{"compound": "a-Si3N4 with 4.3 NH2/nm² and 4.3 NH/nm²", "system": "reaction N-H* + AlHMe2 → N-AlMe2* + H2 (AlHMe2 = hydridodimethylaluminium), 1.16 nm² cell, gas at 10 Pa", "method": "transition-state theory on r2SCAN+rVV10", "remark": "this method missed its lab check on sticking probabilities; a higher saddle may lie on the way; its edge-sharing tetrahedra may be unusually reactive; one patch of a glass that a learned potential made; the slab has a lower form", "log10 of the net rate per site in s⁻¹ at 150 °C, ignoring competing reactions": 4.5, "log10 of the net rate per site in s⁻¹ at 250 °C, ignoring competing reactions": 4.5, "log10 of the net rate per site in s⁻¹ at 350 °C, ignoring competing reactions": 4.4, "log10 of the net rate per site in s⁻¹ at 450 °C, ignoring competing reactions": 4.4}
{"compound": "Cu2O(100) with 5.6 bridging OH/nm² (model of native copper oxide)", "system": "reaction O-H* + HfCp(OMe)3 → O-Hf(C5H5)(OMe)2* + MeOH (HfCp(OMe)3 = (cyclopentadienyl)trimethoxohafnium), 1.43 nm² cell, gas at 10 Pa", "method": "transition-state theory on r2SCAN+rVV10", "remark": "this method missed its lab check on sticking probabilities", "log10 of the net rate per site in s⁻¹ at 150 °C, ignoring competing reactions": 4.1, "log10 of the net rate per site in s⁻¹ at 250 °C, ignoring competing reactions": 4.1, "log10 of the net rate per site in s⁻¹ at 350 °C, ignoring competing reactions": 4.0, "log10 of the net rate per site in s⁻¹ at 450 °C, ignoring competing reactions": 3.5}